Calculated properties

rock-salt hafnium monocarbide (Fm-3m); LAK; bulk modulus B0: 250 GPa [experiment: bulk modulus = 242 GPa (B1 NaCl, 298 K)]
ZrNbSi4 (zirconium niobium silicide) (C2/m); LAK (remark: doubtful: it includes the strain energy of another functional's geometry); heat of formation: -0.40 eV/atom